r2SCAN+rVV10 run on Cl-covered Si(001)-2×1, band of the symmetric Si-Cl stretch of Cl bonded to Si (mixed with the motion of the slab's own bonds; Si-Si stretch of Si bonded to three Cl and Si; one mode per cell) at the reacting site after the step SiCl2(g) + Cl* → SiCl3* (at a surface Si atom), 2.4 nm² cell (remark: the product may have lower forms; less sure, as it couples to atoms that were held) finished: ω_harm = 397 cm-1
r2SCAN+rVV10 run on a-SiO₂ with 4.1 surface OH sites per nm², band of the torsion of OH bonded to Si (one mode per cell) at the reacting site before the step O-H* + O-Hf(NEtMe)3* → (O)2Hf(NEtMe)2* + HNEtMe (earlier: Hf(NEtMe)4 binds at O-H and loses NEtMe as HNEtMe), 1.5 nm² cell (remark: such values missed their lab check in r2SCAN+rVV10; one small patch, and a learned potential made the glass) finished: ω_harm = 847 cm-1, vibrational wavenumber in the harmonic approximation with hydrogen exchanged for deuterium = 610 cm-1
PBEsol at r2SCAN's lattice run on theta-alumina (#12), substitutional N on the O site adjacent to a vacancy on the Al sublattice, charge +3, at a 3-fold site of O, Cs symmetry, local vibrational mode: the 2nd highest of 2 (remark: its lab check passed, but had no case like this) finished: harmonic vibrational wavenumber = 1046 cm-1
r2SCAN+rVV10 run on β-Si3N4(0001) with 6.0 NH2 and 6.0 NH per nm², band of the scissor of CH2 bonded to two C (one mode per cell) at the reacting site after the step N-H* + Si(nPr)Cl3 → N-Si(nPr)Cl2* + HCl, 1.5 nm² cell (remark: such values missed their lab check in r2SCAN+rVV10; the product may have lower forms) finished: ω_harm = 1467 cm-1
HSE06 at r2SCAN's lattice run on zinc-blende ZnSe (F-43m), vacancy of Se next to interstitial H, charge +1, C2v symmetry, local vibrational mode: the 2nd highest of 3, a bend or wag of H across its bonds to Zn and Zn finished: harmonic frequency calculated in the 64-atom host supercell with one k-point = 778 cm-1
rev-vdW-DF2 run on bare m-HfO₂(1̄11), band of the rock of CH3 bonded to Si (mixed with the antisymmetric Si-C stretch of CH3 bonded to Si; the 2nd highest in wavenumber of 3 such; 2 modes per cell) at the reacting site after the step SiMe3(NMe2) → SiMe3* + NMe2*, 1.3 nm² cell (remark: such values missed their lab check in r2SCAN+rVV10; the product may have lower forms) finished: ω_harm (intensity-weighted mean) = 739 cm-1
RPBE at r2SCAN's lattice run on 4H-silicon carbide, interstitial N, 4H polytype, charge +1, C1 but nearly Cs symmetry, local vibrational mode: the 2nd highest of 3, mostly of atoms other than the defect's N (remark: may lie within the host's longitudinal optical band) finished: harmonic vibrational wavenumber = 982 cm-1
rev-vdW-DF2 run on AlN(10-10), with one NH2 on each top Al and one H on each top N, band of the wag of NH2 bonded to Al (mixed with the torsion of NH2 bonded to Al; 5 modes per cell) at the reacting site before the step N-H* + MoO2Cl2 → N-MoO2Cl* + HCl, 0.9 nm² cell (remark: less sure, as it couples to atoms that were held) finished: ω_harm (intensity-weighted mean) = 634 cm-1